DFT results

Task: estimate the r²SCAN+rVV10 result for tetragonal CdHg₂TeSe₂ (I4̄m2).
Answer: E_f -0.36 eV/atom

Task: estimate the r²SCAN result for RhPdSn (Pnma).
Answer: E_f -0.46 eV/atom

Task: estimate the r²SCAN result for L12 Ni3Pt (Pm-3m).
Answer: E_f -0.09 eV/atom

Task: estimate the r²SCAN result for triclinic ordered AgCd₀.₅Zn₁.₅GaS₄ (P1).
Answer: E_f -0.78 eV/atom

Q: What does r²SCAN+rVV10 give for rhombohedral In₂Hg₃Se₆ (R3)?
A: The E_f is -0.44 eV/atom.

Task: estimate the r²SCAN result for trigonal Mg₂CaN₂ (P3̄m1).
Answer: E_f -0.98 eV/atom

Task: estimate the r²SCAN result for tetragonal ZrHf₂Sb (P4₂/mmc).
Answer: E_f -0.35 eV/atom

Q: What does r²SCAN give for tetragonal Zn₁₁Ca (I4₁/amd)?
A: The E_f is -0.20 eV/atom.

Task: estimate the r²SCAN result for Nb4CoSi (P4/mcc).
Answer: E_f -0.35 eV/atom

Task: estimate the r²SCAN+rVV10 result for Cu2CdSnTe2S2 (C2).
Answer: E_f -0.36 eV/atom

Task: estimate the r²SCAN+rVV10 result for HgCd3Te4 (P-43m).
Answer: E_f -0.42 eV/atom

Task: estimate the rev-vdW-DF2 result for orthorhombic CuC₂N₃ (Cmcm).
Answer: E_f 0.31 eV/atom

Q: What does r²SCAN give for Mg6Sn2Ge (P-3m1)?
A: The E_f is -0.28 eV/atom.

Q: What does r²SCAN give for LaMg12 (I4/mmm)?
A: The E_f is -0.07 eV/atom.

Q: What does r²SCAN+rVV10 give for tetragonal Nb₄Sr₃Li₂O₁₃ (I4/mmm)?
A: The E_f is -3.06 eV/atom.

Task: estimate the r²SCAN result for orthorhombic SnZnAsP (I2₁2₁2₁).
Answer: E_f -0.26 eV/atom

Task: estimate the HSE06 result for rhombohedral perovskite AlLaO₃.
Answer: E_f -3.44 eV/atom
As measured, it has a formation enthalpy of -1801.6 kJ/mol (perovskite, 298 K).

Q: What does r²SCAN give for orthorhombic Sn₅Cu₆Y₃ (Immm)?
A: The E_f is -0.43 eV/atom.

Task: estimate the r²SCAN+rVV10 result for orthorhombic MgSeO₃ (Pnma).
Answer: E_f -1.81 eV/atom
In the lab, MgSeO3 (amorphous) shows a formation enthalpy of -892.22 kJ/mol, or -1.8494 eV/atom (298 K).

Task: estimate the r²SCAN result for TiAl2Si (I4/mmm).
Answer: E_f -0.41 eV/atom

Q: What does r²SCAN+rVV10 give for monoclinic Tl₂Sb₃Te₆ (C2/m)?
A: The E_f is -0.17 eV/atom.

Q: What does r²SCAN give for hexagonal HfNi₂Sb (P6₃/mmc)?
A: The E_f is -0.54 eV/atom.

Q: What does optB86b-vdW give for tetragonal CuK₂Cl₅ (I4mm)?
A: The E_f is -1.38 eV/atom.

Task: estimate the r²SCAN+rVV10 result for ScAs3S6 (R-3).
Answer: E_f -0.57 eV/atom